the elementary reaction AlCpCl2* → AlCl2* + (Cp)* at the Al/Rh-terminated (110) face of RhAl was studied in harmonic transition-state theory on RPBE//rev-vdW-DF2 (remark: an adsorbate's ring lies on the surface, and has nearly left its metal), where its log10(k_f/s⁻¹) at 200 °C equals 11.4, its log10(k_f/s⁻¹) at 300 °C equals 11.7 and its log10(k_f/s⁻¹) at 400 °C equals 12.0.
Beryllium at a substitutional site adjacent to beryllium at a substitutional site in cubic diamond (C) (charge +1, spin 1/2, about Cs symmetry, nucleus: C with 4 C at 1.54 to 1.56 Å, 2.46 Å from the atom with the most spin) was studied in DD-PBE0 on HSE06 geometries, where its ¹³C Fermi contact term a equals 11.3 MHz, its anisotropic ¹³C HFC A_aniso (A∥ = A_iso + 2A_aniso) equals 3.64 MHz and its spin-up minus spin-down electron count in the atom's Voronoi cell equals 0.025 electrons.
Within r²SCAN on HSE06 geometries, a nitrogen-on-boron antisite in hexagonal BN (at the measured lattice, charge +1, spin 1/2, about D3h symmetry, nucleus: B with 3 N at 1.44 to 1.45 Å, 4.41 Å from the atom with the most spin, mean of 6 alike) (remark: in a test radical the isotropic part was over 25% off the all-electron value) is found to have an isotropic component of the boron-11 hyperfine interaction of 0.04 MHz and a b(¹¹B) (A∥ = a + 2b) of 0.26 MHz.
Within DD-r²SCAN, Al on Zn's site next to a vacancy of In in InGaZnO4 (space group P2/m) (with its cations ordered, on the In site with 6 O neighbours at a mean 2.19 Å, net spin 1 μB at charge +1 and 2 μB at charge 0, in a metastable form at charge +1) (remark: the same atoms are lower as another defect; may be a broken-symmetry spin state; one charge is never the lowest (negative U); the spin is unsure; the carrier's state changes on the way, so the curve is extrapolated; such barriers missed their lab check, and real ones can be far lower) is found to have an activation barrier for capture of an electron at charge +1, Marcus model of 0.40 eV.
the surface reaction SiH2Cl_ads → SiHCl_ads + H_ads on C54-type TiSi2(131) terminated by both Si and Ti atoms (axis convention a < b < c) was studied in rev-vdW-DF2, where its Si–H distance in the transition state, breaking bond equals 2.16 Å, its magnitude of the TS imaginary frequency with the slab atoms held fixed equals 623 cm-1, its net charge on the adsorbate at the saddle point (Bader partitioning) equals -0.74 e and its ΔZPE‡ (forward) equals -0.08 eV.
gaseous VCl3(NMe2) (name: trichloro(dimethylamido)vanadium) was studied in CCSD(T)//ωB97X-D3(BJ) (remark: not checked against measurements), where its vertical detachment energy (VDE) of the anion equals 3.42 eV.
Within DFT-HSE06, nitrogen substituting for oxygen adjacent to silver substituting for zinc in wurtzite OZn (charge +3, spin 1/2, about Cs symmetry, nucleus: Ag with 2 O at 2.00 Å and 1 N at 2.04 Å, part of the defect, 2.04 Å from the atom with the most spin) is found to have a spin-up minus spin-down electron count in the atom's Voronoi cell of -0.106 electrons, a N_p↑ − N_p↓ in the atom's PAW sphere of 0.001 electrons, a d-orbital spin population in the atom's PAW sphere of -0.104 electrons and an atomic f spin population ρ_f (PAW sphere) of 0.001 electrons.
Within DFT-HSE06, an interfacial Al dangling bond backed by three N, with Cl added, in Si3N4 on the polar faces of Al0.25Ga0.75N (0.7 Å from interface 1 on the Al0.25Ga0.75N side, metal-face Al0.25Ga0.75N(0001) in contact with Si3N4) (remark: one site in one model; shallow levels aren't counted; a lower structure may be missing) is found to have a sole stable charge state within the Al0.25Ga0.75N band gap of 0.00 e.
Within LAK on r²SCAN geometries, a Zn atom (bonded to 4 O; 3.63 Å from the defect) at an O vacancy holding one H (charge +1; as H on metal; the missing O was bonded to 1 Ga and 2 Zn; nearest metals Ga at 1.8 Å, Zn at 1.9 Å, Zn at 2.4 Å, Zn at 3.3 Å and Zn at 3.6 Å) in amorphous Ga-Zn mixed oxide with a molar Ga-to-Zn ratio of 1:5 (remark: such values missed their lab check; a learned potential made the glass) is found to have a ⁶⁷Zn quadrupolar coupling constant C_Q of -26.3 MHz.
Within r²SCAN ΔSCF, titanium substituting for silicon adjacent to scandium substituting for silicon in 4H-CSi (4H polytype, charge -1, on the Si site with 4 C at 1.88 to 1.89 Å, atom: Sc with 4 C at 2.10 to 2.14 Å, part of the defect) (remark: such values missed their lab check, which had only other elements) is found to have a Sc 2p XPS chemical shift vs. Sc on the Si site (q = -1) of 0.06 eV, an initial-state component of the Sc 2p XPS chemical shift, referenced to scandium substituting for silicon in the -1 charge state of 0.09 eV and a final-state relaxation contribution to the Sc 2p BE shift (reference: Sc on the Si sublattice at charge -1) of -0.03 eV.
The reaction O-Hf(NEtMe)3* + AcOH → O-Hf(NEtMe)2(OAc)* + HNEtMe (co-reactant's ligand exchange; following O-H* + Hf(NEtMe)4 → O-Hf(NEtMe)3* + HNEtMe; the grafted Hf is bonded to one O and one OH of the surface) on OH-terminated α-cristobalite SiO2(101), 4.9 single SiOH/nm² (1.63 nm² surface cell) was studied in r²SCAN+rVV10 (remark: this method missed its lab check on barriers; a higher saddle may lie on the way; a lower path may exist; the saddle may be that of another motion), where its ΔE‡ (from the adsorbed state) equals 0.77 eV.
The removal of one surface atom as CuF2(g) on F-adsorbed Cu(100) (θ = 15.8 F/nm², initially adsorbate-free surface) (1.01 nm² surface cell) was studied in rev-vdW-DF2//r²SCAN+rVV10 (remark: not checked against measurements; a rebuilt layer, which a real surface needn't reach; an upper bound), where its removal energy of the most easily removed site found, with surface species providing any ligands equals 2.12 eV.
the reaction Ru(acac)2(CO)2* + H* → Ru(acac)(CO)2* + Hacac* on Ru(10-15) precovered with 8.9 H per nm² (1.69 nm² cell, Hacac: acetylacetone (enol), acac: acetylacetonate) was studied in r²SCAN+rVV10//rev-vdW-DF2 (remark: the same calculation in rev-vdW-DF2 missed its lab check on clean surfaces' barriers; DFT didn't follow the whole path), where its activation barrier with respect to the separately adsorbed reactants equals 1.11 eV.
Within HISS, a vacancy on an O site with Cl incorporated, near the interface of SiO2 on Si(001) (structure model 2) (distance from interface 1 into the Si: 0.8 Å) (remark: one site in one model; shallow levels aren't counted; the passivant doesn't stay bonded at the defect) is found to have a q(E_F = E_VBM), Si of 1 e and a stable defect charge at the n-type limit of the Si gap (E_F = E_CBM) of -1 e.
gaseous XeF3 (name: xenon trifluoride) was studied in binary-encounter-Bethe (BEB) theory on G0W0 levels//ωB97X-D3(BJ) (remark: not checked against measurements), where its E(σ_max) for electron-impact ionization equals 100 eV.
Within CCSD(T)//ωB97X-D3(BJ), the gas-phase protolysis Ti(NH2)2CpCl + NH3 → Ti(NH2)3Cp + HCl (remark: the same calculation in ωB97M-V missed its lab check on transition metals' reaction enthalpies) is found to have an enthalpy change from reactants to products at 298 K of 96.0 kJ mol⁻¹.
the reaction Ir(hfac)(CO)2* → Ir(CF3C(O)CC(CF3)O)(CO)2* + H* on Ir(100) (hfac: hexafluoroacetylacetonate) was studied in harmonic transition-state theory on RPBE//rev-vdW-DF2 (remark: it probably has a faster way to split), where its log10(k_f/s⁻¹) at 200 °C equals 5.4, its log10(k_f/s⁻¹) at 300 °C equals 6.7, its log10(k_f/s⁻¹) at 400 °C equals 7.6, its common logarithm of the rate constant of the back reaction in s⁻¹ per site, at 300 °C and unit coverages equals 3.3 and its common logarithm of the reaction probability per molecule striking the surface from the gas at 300 °C equals -3.6.
Vanadium (V, which isn't a vacancy) on Al's site in α-Al2O3 (space group R-3c) (charge +1, spin 1/2, about C1 symmetry, nucleus: Al with 6 O at 1.84 to 1.98 Å, 3.55 Å from the atom with the most spin) was studied in PBEsol on HSE06 geometries (remark: the isotropic part lacks core polarization), where its ²⁷Al isotropic hyperfine coupling constant equals 12.2 MHz and its axial part b of the aluminum-27 hyperfine interaction (A∥ = A_iso + 2b) equals 1.22 MHz.
Within DFT-r2SCAN, an O atom (bonded to 3 Ga at 1.86 to 1.87 Å) in amorphous Ga-Zn mixed oxide with a molar Ga-to-Zn ratio of 5:1 (no defects, quench #8) (remark: such values missed their lab check; a learned potential made the glass) is found to have a C_Q(¹⁷O) of 5.18 MHz and an electric-field-gradient (EFG) asymmetry η of 0.25.
the gas-phase abstraction Cu(P(CH3)3)Cp + OH → Cu(P(CH2)(CH3)2)Cp + H2O was studied in ωB97M-V//ωB97X-D3(BJ) (remark: this method missed its lab check on activation energies), where its activation enthalpy ΔH‡ at 298 K for the doublet pathway from isolated reactants equals -46.0 kJ mol⁻¹.
The band of the symmetric C-H stretch of CH3 bonded to C (2 modes per cell) at the reacting site after the step Ru(dmbd)(CO)3 → Ru(dmbd)(CO)2* + CO* (dmbd = 2,3-dimethylbutadiene) on bare Mo(110) (1.1 nm² cell) was studied in r²SCAN+rVV10 (remark: the product may have lower forms), where its bond length averaged over the stretching bonds equals 1.095 Å and its Cartesian IFC between the bonded atoms in the bond direction equals 29.3 eV/Å².
Within HSE06-D3(BJ)//r²SCAN+rVV10, the reaction SiHCl3(g) → SiHCl2* + Cl* (dissociative adsorption; SiHCl2 goes to the Ge atom and Cl to the B atom) at the two atoms of one dimer (bare Ge and bare B) on H-terminated Ge(001)-(2×1) except at the reaction site (2.56 nm² surface cell) (remark: not checked against measurements) is found to have a ΔE_ads before reaction (negative if bound) of -0.56 eV.
Within harmonic transition-state theory on r²SCAN+rVV10//rev-vdW-DF2, the reaction CHC(CF3)O* → CC(CF3)O* + H* on Rh(100) (remark: the same calculation in rev-vdW-DF2 missed its lab check on barriers) is found to have a log10(k_f/s⁻¹) at 200 °C of 5.1, a log10(k_f/s⁻¹) at 300 °C of 6.6, a log10(k_f/s⁻¹) at 400 °C of 7.7 and a common logarithm of the rate constant of the back reaction in s⁻¹ per site, at 300 °C and unit coverages of 6.8.
interstitial Sn in amorphous La2O3 (q = +3, midgap Fermi level, mean over the most stable site in each supercell) was studied in DFT-r2SCAN (remark: not checked against measurements; a learned potential made the glass; an electronic state is unsure; the glass settled further in some cells), where its dissolution energy relative to bulk Sn equals 0.61 eV and its solution energy (atomic Sn reference) equals -2.52 eV.
Within DFT-r2SCAN, an O atom (bonded to 1 In, 1 Ga and 2 Zn; 3.50 Å from the defect) at an O vacancy holding one H (charge +1; as H on metal; the missing O was bonded to 2 In, 1 Ga and 1 Zn; nearest metals In at 2.0 Å, Zn at 2.1 Å, In at 2.4 Å, Ga at 3.0 Å and Ga at 3.3 Å) in non-crystalline In–Ga–Zn oxide with [In]:[Ga]:[Zn] = 1:3:2 (remark: not checked against measurements; a learned potential made the glass; without the cell's charged background, about 0.2 eV higher per unit of positive charge; with the core hole its sign may differ) is found to have an initial-state contribution to the O 1s binding energy shift from the average over O atoms in the defect-free film of 0.21 eV and an initial-state O 1s core-level binding energy shift relative to the same atom in the defect-free structure of 0.06 eV.
the transition state of the gas-phase ligand exchange Mo((CH3)3CN)2Cl2 + Si2H6 → MoH((CH3)3CN)2Cl + SiH3SiH2Cl (singlet path) was studied in ωB97X-D3(BJ), where its r(Mo–Cl) for the bond being broken equals 2.53 Å, its MBO(Mo–Cl) for the breaking bond equals 0.51, its r(Si–H) for the bond being broken equals 1.68 Å, its MBO(Si–H) for the breaking bond equals 0.44, its distance between the Mo and H atoms of the bond being made equals 1.78 Å and its MBO of the forming Mo–H bond equals 0.41.
the aqueous equilibrium [Zr(OH)4(H2O)2] + C6H6O3 ⇌ [Zr(C6H5O3)(OH)3(H2O)] + 2 H2O (ligand, in any protonation state: maltolate) was studied in PBE0-D3(BJ)/SMD//B3LYP-D4 with 12 explicit outer waters (remark: not checked against measurements, and ωB97M-V/SMD's mean absolute error on binding constants is 2.5 log units), where its log_10 K (25 °C) equals 8.1.
the solution-phase oxidation by HO2⁻ of the Si–Si linkage in SiF3–SiH2F (a cluster mimicking silicon, with water as solvent) (stepwise oxidation mechanism, 3 additional explicit waters, etchant concentration 1 mol/L) was studied in DLPNO-CCSD(T)/CBS//B3LYP-D4 plus ωB97M-V/SMD solvation (remark: this method missed its lab check; the change with temperature is unreliable), where its log10 of the per-bond transition state theory rate in s⁻¹ at 80 °C in 1 M etchant equals 4.9.
Within PBE0-D3(BJ)/SMD//B3LYP-D4, the aqueous cleavage of the Si-N bond of Si(NH2)3-NH2 (a cluster model of silicon nitride) by F⁻ (2 further explicit waters, etchant at 1 mol/L, associative path) (remark: this method missed its lab check; the change with temperature is unreliable; ωB97M-V's Si-N barriers are far below those from measured etch rates) is found to have a log10 of the per-bond transition state theory rate in s⁻¹ at 80 °C in 1 M etchant of 1.0.
the reaction Zn(C2H5)* + WOF4* → Zn(C2H5)F* + WOF3* on W(110) was studied in r²SCAN+rVV10//rev-vdW-DF2 (remark: this method puts whole depositions too far uphill; an adsorbate has partly split), where its reaction energy for separately adsorbed reactants and products equals -0.60 eV.
Within r²SCAN with half a core hole, an O atom (neighbours Ga at 1.89 Å (which has 4 O), Ga at 1.90 Å (5 O), In at 2.33 Å (6 O), In at 2.48 Å (6 O)) in amorphous In-Ga-Zn oxide (In:Ga:Zn = 2:1:2) (defect-free, quenched sample 7, 1 eV broadening, energy scale calibrated to ZnO's measured peak) (remark: not checked against measurements; a learned potential made the glass) is found to have an O K-edge absorption cross section at the 1st of 2 peaks of 1.33 Mb and an oxygen K-edge photoabsorption cross section at peak 2 of 2 of 1.13 Mb.
Within DFT-HSE06, tellurium substituting for sulfur in wurtzite CdS (space group #186) (remark: this charge state isn't settled) is found to have a closest tellurium–cadmium distance, charge state +1 of 2.79 Å and an off-center displacement of Te (charge state +1) of 0.04 Å.